Simulation summary

| compound | symmetry | functional | result |
|---|---|---|---|
| monoclinic K4HBrCl2 | P2/m, #10 | r²SCAN+rVV10 | hole effective mass along the b axis 2.5 m₀; m* of holes at 7° from the c-axis 45 m₀ |
| tetragonal MgCdSi2P4 | I-4, #82 | r2SCAN | in-plane (ab) hole effective mass 0.70 m₀; effective hole mass along the crystallographic c axis 0.55 m₀ |
| rhombohedral Bi6SnTe10 | R-3m, #166 | r²SCAN+rVV10 | in-plane (ab) hole effective mass 0.40 m₀; effective hole mass along the crystallographic c axis 1.3 m₀ |
| monoclinic Tl2UGeS4 | P2/m, #10 | r²SCAN+rVV10 | hole effective mass along the b axis 0.56 m₀ |
| triclinic Pr2Mo4O15 | P-1, #2 | r2SCAN | hole effective mass mh* at 4° to the [1−10] axis 7.7 m₀; hole effective mass at 11° from the normal to the ab plane 27 m₀; hole effective mass mh* at 11° to the [110] axis 30 m₀ |
| tetragonal ordered Sr0.5Ca0.5O | I41/amd, #141 | r2SCAN | in-plane (ab) hole effective mass 1.1 m₀; effective hole mass along the crystallographic c axis 4.3 m₀ |
| Sr2RhPuO6 | P21/c | r2SCAN | hole eff. mass (18° from a) 2.1 m₀; hole effective mass along the b axis 4.1 m₀; hole effective mass at 18° from the normal to the ab plane 6.5 m₀ |
| monoclinic RbBa2CrBr8 | P2/m, #10 | r²SCAN+U+rVV10 | hole eff. mass (2° from a) 0.92 m₀; hole effective mass at 2° from the normal to the ab plane 25 m₀ |
| monoclinic AuAsTe2 | P2, #3 | r²SCAN+rVV10 | hole eff. mass (4° from a) 0.077 m₀; hole effective mass at 4° from the normal to the ab plane 0.48 m₀; hole effective mass along the b axis 1.9 m₀ |
| double perovskite Sr2YOsO6 | - | r2SCAN | hole effective mass along the b axis 1.8 m₀; hole effective mass along a 2.1 m₀ |
| monoclinic TlScCl4 | P2/c, #13 | r²SCAN+rVV10 | hole effective mass mh* at 2° to the [101] axis 0.71 m₀; hole effective mass along the b axis 1.2 m₀; hole effective mass mh* at 4° to the [10−1] axis 7.8 m₀ |
| hexagonal Na6MgS4 | P63mc, #186 | r2SCAN | in-plane (ab) hole effective mass 4.7 m₀; effective hole mass along the crystallographic c axis 0.72 m₀ |